Compound	Symmetry	Case	Method	Remark	Smallest-magnitude principal value of the ⁶⁷Zn hyperfine tensor [MHz]	Principal component of A(⁶⁷Zn) with the second-largest absolute value [MHz]	⁶⁷Zn HFC tensor eigenvalue of greatest magnitude [MHz]
wurtzite ZnO	P63mc	N on O's site next to interstitial Zn, charge +2, spin 1/2, about C1 symmetry, nucleus: Zn with 3 O at 1.85 to 2.20 Å, 1 N at 1.97 Å and 2 Zn at 2.48 to 2.67 Å, 1.97 Å from the atom with the most spin	HSE06	the isotropic part lacks core polarization	-19.7	-21.5	-26.0
monoclinic indium gallium zinc oxide (InGaZnO₄)	P2/m	vacancy on the indium sublattice, Ga and Zn ordered in rows, charge -2, spin 1/2, on the In site with 6 O at a mean 2.19 Å, about Cs symmetry, nucleus: Zn with 5 O at 1.96 to 2.21 Å, 2.02 Å from the atom with the most spin	HSE06	the isotropic part lacks core polarization	-13.5	-19.1	-19.4